[DFT (r2SCAN)] LiHf3H8 (space group Pm-3m): density of H s states at the Fermi level = 0.007 per eV per atom of any kind
[DFT (r2SCAN)] LaNiSiH (space group P4/nmm, No. 129): density of H s states at the Fermi level = 0.006 per eV per atom of any kind
[DFT (r2SCAN)] Li5Pt2H12 (space group R-3m): density of H s states at the Fermi level = 0.046 per eV per atom of any kind
[DFT (r2SCAN)] Li2PtH2 (space group Immm, No. 71): density of H s states at the Fermi level = 0.004 per eV per atom of any kind
[DFT (r2SCAN)] LiMgNiH6 (space group F-43m, No. 216): density of H s states at the Fermi level = 0.106 per eV per atom of any kind
[DFT (r2SCAN)] LaNiHgH2 (space group P63/mmc): density of H s states at the Fermi level = 0.016 per eV per atom of any kind
[DFT (r2SCAN)] ScMgRuH6 (space group F-43m, No. 216): density of H s states at the Fermi level = 0.039 per eV per atom of any kind